First-principles data

Formula & Space group & System & Theory & Result \\
\hline
demicheleite-(Cl) (BiSCl) & Pnma & compare: mixture & RPBE against the same mixture & RPBE energy relative to the mixture of competing phases -28 meV/atom \\
MgPbF6 & #146 & - & r2SCAN+rVV10 & bulk elastic modulus 26 GPa \\